r2SCAN meta-GGA gives Ti$_5$Fe$_4$Tl$_2$ [Cmmm, orthorhombic] a heat of formation of -0.09 eV per atom.
r2SCAN+rVV10 predicts that YCuS2 [C2/m] has a net magnetization of 0.00 μ_B/atom.
r2SCAN meta-GGA gives the Be$_{12}$GeSi$_8$B$_3$C$_9$N$_3$(0001) surface [P6$_3$cm, hexagonal] a surface energy per unit area of 1.49 J/m².
r2SCAN meta-GGA gives the HgGeSiO$_5$(001) surface [C2/c, monoclinic] a surface energy per unit area of 0.84 J/m².
r2SCAN+U+rVV10 predicts that CuPd(HCO$_3$)(NO$_3$)$_3$ [P2$_1$, monoclinic] (remark: the magnetic order is undecided) has a net magnetization of 0.05 μ_B/atom.
HSE06 hybrid DFT gives GeTeSe [I2$_1$2$_1$2$_1$, orthorhombic] a calculated bandgap energy of 1.27 eV.
r2SCAN meta-GGA predicts that Zn$_2$GeO$_4$ [P4$_1$22, tetragonal] has a density of 6.08 g cm⁻³, a decomposition energy ΔE$_d$ (compound minus competing phases) of -31 meV/atom and an E$_{coh}$ per atom of 4.32 eV per atom. Experiment gives Zn2GeO4 (hexagonal, R-3) a density of 4.82 g/cm³.
r2SCAN meta-GGA predicts that ScZr$_2$Al [I4/mmm, tetragonal] has a G of 46 GPa and a tensile modulus of 116 GPa.
r2SCAN meta-GGA gives cubic NiP$_2$ a net magnetization of 0.00 μ_B/atom.
r2SCAN meta-GGA gives Pd5AgBe4 [P4/mmm] a net magnetization of 0.00 μ_B/atom.
vdW-DF3-opt2 predicts that ordered Sn$_{0.5}$Ge$_{0.5}$Se [Pm, monoclinic] has an exfoliation energy per unit area of 32.0 meV Å⁻².
HSE06 hybrid DFT gives TlSbSi$_2$S$_6$ [C2/c, monoclinic] a calculated lowest direct bandgap of 2.88 eV and a calculated band gap including spin-orbit coupling of 2.74 eV.
r2SCAN+U predicts that CaMnAlO$_4$ [Pnma, orthorhombic] has a density of 4.37 g cm⁻³ and a decomposition energy ΔE$_d$ (compound minus competing phases) of 56 meV/atom.
r2SCAN meta-GGA gives the (100) surface of Ca3Mo2O9 [Pnma] a surface energy per unit area of 0.48 J/m².
r2SCAN meta-GGA gives the tetragonal WSi$_2$(103) surface [I4/mmm, tetragonal] a surface energy per unit area of 2.57 J/m².
r2SCAN meta-GGA gives LiScHf$_4$Zr$_{15}$O$_{39}$ [P1, triclinic] an incompressibility of 191 GPa.
r2SCAN meta-GGA gives RbBa$_3$NbO$_6$ [R$\bar{3}$c, rhombohedral] an incompressibility of 72 GPa.
r2SCAN+rVV10 predicts that interstitial Ag in Hg2In8SnSe3S13 [R3m] (remark: may include the filling of a band) has a binding energy E$_b$ of one inserted Ag atom of -0.16 eV.
r2SCAN meta-GGA gives Sm$_4$MgRu [F$\bar{4}$3m, cubic] a density of 7.15 g cm⁻³ and a DOS at the Fermi level of 0.93 per eV per atom.
r2SCAN+D3 gives Co3CuGa4 [Im-3m] a heat of formation of -0.16 eV per atom.
r2SCAN meta-GGA predicts that the CsAgTe(001) surface [Pmma, orthorhombic] has a surface energy per unit area of 0.09 J/m².
r2SCAN+rVV10 gives Bi$_2$In$_7$Se$_{12}$ [R$\bar{3}$m, rhombohedral] (spin-paired calculation) a heat of formation of -0.56 eV per atom.
r2SCAN meta-GGA gives PtCuSi$_2$ [P2$_1$/m, monoclinic] a heat of formation of -0.30 eV per atom.
r2SCAN+rVV10 predicts that YRu$_3$O$_9$ [Cmc2$_1$, orthorhombic] has a heat of formation of -1.60 eV per atom.